{"formula": "Ag2GaSbSe4", "sg": "I-4", "xc": "r2SCAN+rVV10", "mean electron mass [m_e]": 0.55}
{"formula": "InGa2Sn3", "sg": "Pn-3m", "xc": "r2SCAN", "interband ε2 (0.5 eV)": 126, "interband ε2 (0.75 eV)": 71, "interband ε2 (1 eV)": 43, "interband ε2 (1.25 eV)": 32, "interband ε2 (1.5 eV)": 26, "interband ε2 (2 eV)": 19}